{"compound": "Li₄NiF₇", "space_group": "F4̄3m", "method": "r2SCAN", "largest atomic spin magnetic moment [μ_B]": 1.937}